Calculated properties

1. Mg2BiSbN4 (Pmn21): PBEsol volume 15.1 Å³ per atom
2. Ca₃NbVO₈ (Cm): r²SCAN density 3.594 g/cm³, mean distance to the nearest neighbour 1.894 Å, lattice constant a 10.29 Å, lattice constant b 5.687 Å, lattice constant c 6.778 Å, β of the conventional cell 114.0 °
3. Li₂CdSiS₄ (I4̄): MS-PBEl hole mass (harmonic mean over directions) 1.665 m_e
4. Y₆NiGe₂ (P6̄2m): LAK density of states within about 0.4 eV of the Fermi level 1.161 states/eV per atom
5. CaY₃Si₈ (P4̄m2): HSE06 density of states within about 0.4 eV of the Fermi level 0.307 states/eV per atom
6. Ru₂Ni₃Cu₂ (R3m), (112̄0) surface plane, t_film = 3.9 Å: PBEsol mean distance to the nearest neighbour 2.372 Å, distance between the film's outermost nuclei 2.435 Å, shortest distance between two atoms 2.224 Å
7. TaW₃ (Immm), (010) surface plane, t_film = 9.0 Å: LDA calculated band gap 0.00 eV
8. 4Ha-tantalum diselenide, Pt substitutional on Ta (Pt_Ta) (site 1 of 3), 1 in every 16 substituted: rVV10 (remark: doubtful: the cell isn't fully relaxed) substitution energy 1.60 eV
9. VW₄Si₃ (I4/mcm), (100) surface plane, t_film = 9.6 Å: r2SCAN+SOC surface energy 3.05 J/m²
10. L12 NbRh₃: SevenNet-l3i5 (machine-learned potential) energy of formation -0.52 eV per atom
11. V3CrSe8 (R-3m): HSE03 calculated band gap 0.00 eV
12. CaPd2Ga3 (P6/mmm), neutral Ca interstitial, 36-atom cell, from the pure elements: SevenNet-l3i5 (machine-learned potential) defect formation energy 1.28 eV
13. In₃Ga₂AlP₆ (Pm), neutral P vacancy defect (v_P) (site 1 of 6), 24-atom supercell: LDA (remark: doubtful: the moment doesn't fit the electron count, so bands are partly filled on this k-mesh) net spin moment of the cell 0.555 μB, largest spin moment on one atom 0.127 μB
14. SrMgGaGe₂ (I4̄m2), neutral Mg vacancy defect (v_Mg), 25-atom supercell: r2SCAN+rVV10 density of states within about 0.4 eV of the Fermi level 0.327 states/eV per atom
15. Fe₃Co₅ (P4mm), Mn substitutional on Fe (Mn_Fe) (site 1 of 3), 1 in every 12 substituted: r²SCAN density of states within about 0.4 eV of the Fermi level 0.654 states/eV per atom, spin polarisation near the Fermi level -58.38 %, net spin moment of the cell 72.15 μB, largest spin moment on one atom 3.425 μB
16. Ga₂Al₂AsSb₃ (Pm), neutral Sb vacancy defect (v_Sb) (site 6 of 6), pure-element reservoirs, 32-atom supercell: r2SCAN+SOC (remark: doubtful: it includes the strain energy of another functional's geometry) defect formation energy 3.06 eV